Computed values

According to r2SCAN+U with the gap of HSE06, with independent particles, Ca2CoVO6 (space group P21/c) has an extinction coefficient k of the film at 365 nm of 1.07 and a film RI at 365 nm of 3.71.

According to r2SCAN with the gap of G0W0 from r2SCAN, with independent particles, Mg3 N3 Y1 (space group No. 194) (gap: G0W0, wavelength: 193, period: 100, width: 30, height: 150) has a film RI at 193 nm of 2.44 and an extinction coefficient k of the film at 193 nm of 0.98.

According to r2SCAN, Ni5 Sb1 Te2 (space group No. 139) has a phonon-limited electrical resistivity at room temperature in the lowest-resistivity direction of 20.25 μΩ cm, a ratio of the largest to the smallest principal resistivity of 11.14, a ρph(77 K) from Ziman's formula with r2SCAN of 5.23 μΩ cm, a phonon-limited temperature coefficient of resistivity α (r2SCAN, 300 K) of 0.354 % per K, a τ_Drude (300 K, r2SCAN) of 11.5 fs and a r2SCAN plasma frequency of 3.83 eV.

At the r2SCAN+rVV10 level, CsCu2VTe4 (space group Ama2) shows a formation energy per atom of -0.5 eV per atom.